Computed values

Co$_3$GaAl$_2$ intermetallic in P4/mmm, No. 123
functional: MACE-MPA-0 (machine-learned potential)
Voigt–Reuss–Hill shear modulus: 103.1 GPa
E$_{VRH}$: 261.1 GPa
single-crystal elastic constant C11: 285.3 GPa
single-crystal elastic constant C12: 137.2 GPa
single-crystal elastic constant C13: 136.6 GPa
single-crystal elastic constant C33: 282.9 GPa

Hf$_4$Mo intermetallic in I4/m, No. 87
functional: MACE-MPA-0 (machine-learned potential)
Voigt–Reuss–Hill shear modulus: 33.01 GPa
E$_{VRH}$: 90.80 GPa
single-crystal elastic constant C11: 172.1 GPa
single-crystal elastic constant C12: 89.14 GPa
single-crystal elastic constant C13: 103.6 GPa
single-crystal elastic constant C33: 156.0 GPa

RbKTl$_2$Ag$_4$Te$_4$ in C2/m, No. 12
functional: SevenNet-l3i5 (machine-learned potential)
Voigt–Reuss–Hill shear modulus: 9.84 GPa
E$_{VRH}$: 25.38 GPa
Voigt-Reuss-Hill Poisson ratio ν$_{VRH}$: 0.290
v$_L$ (polycrystal): 2.304 km/s
shear sound speed (polycrystalline): 1.253 km/s
Debye temperature (elastic): 130.3 K

HfPt2 in I4/mmm
functional: PET-OMat-S (machine-learned potential)
Voigt–Reuss–Hill shear modulus: 58.13 GPa
E$_{VRH}$: 158.3 GPa
single-crystal elastic constant C11: 227.5 GPa
single-crystal elastic constant C12: 188.6 GPa
single-crystal elastic constant C13: 145.2 GPa
single-crystal elastic constant C33: 302.7 GPa